## monoclinic Ti2AsF in #7
r2SCAN+rVV10 results
density: 5.18 g cm⁻³
E_compound − E_competing phases: 101 meV per atom
cohesive energy per atom: 5.25 eV per atom
DOS at the Fermi level: 0.53 per eV per atom

## cubic Ru8Si7As in #221
r2SCAN results
shear modulus μ: 131 GPa
Young's modulus (Y): 340 GPa

## orthorhombic Cu3PdO4 in #69
r2SCAN+U results
spin-spiral stabilization energy relative to the most stable collinear configuration: 0.0 meV per magnetic atom
spin-spiral twist rate q: 0 ° per nm
spin-spiral turn angle between the closest neighbors that turn, measured from collinear alignment: 0.00 degrees
fraction of the spin-twist energy cost canceled by competing exchange interactions: 130 %

## hexagonal InNbS2 in #187
r2SCAN results
density: 5.60 g cm⁻³
E_compound − E_competing phases: 38 meV per atom
cohesive energy per atom: 4.69 eV per atom
DOS at the Fermi level: 0.40 per eV per atom

## ZnGa2SnO6 in R3, no spin
r2SCAN results
volume per atom: 10 Å³/atom

## trigonal Hf2SnB3 in #164
a learned potential, on a structure that the potential relaxed and DFT didn't results
V_MLIP (MLIP-relaxed geometry, not DFT-relaxed): 12.90 Å³/atom
ΔE_f with both energy and relaxation from an ML potential instead of DFT: -0.831 eV per atom
ΔE_MLIP vs. competing phases (MLIP-relaxed, not DFT-relaxed): 74 meV per atom

## monoclinic In3WN5 in #4
r2SCAN results
calculated direct band gap: 1.49 eV

## tetragonal Cr2Ga3Si in #123
r2SCAN results
volume per atom: 15 Å³/atom

## triclinic Al2TiTe5 in #2
r2SCAN+rVV10 results
E_form: -0.6 eV per atom

## cubic manganese chromite in #227
r2SCAN results
E_form: -2.4 eV per atom

## trigonal FeIn4Si5 in #156
r2SCAN results
density: 5.17 g cm⁻³
cohesive energy per atom: 3.79 eV per atom
DOS at the Fermi level: 0.23 per eV per atom

## tetragonal Fe2Co4NiBe in #123, (112) facet
r2SCAN results
workfunction: 4.8 eV

## La4Tc3O10(OH)4 in C2
r2SCAN+rVV10 results
bulk modulus K: 122 GPa

## monoclinic Mg3AgSb3 in #11
r2SCAN+rVV10 results
density: 5.04 g cm⁻³
E_compound − E_competing phases: 147 meV per atom
cohesive energy per atom: 2.63 eV per atom
DOS at the Fermi level: 0.36 per eV per atom

## orthorhombic ZrFe5Ge in #51
r2SCAN results
density: 7.56 g cm⁻³
E_compound − E_competing phases: 54 meV per atom
cohesive energy per atom: 4.91 eV per atom
DOS at the Fermi level: 0.64 per eV per atom

## monoclinic SnGe7P16 in #6
r2SCAN results
net magnetization: 0.0 μB/atom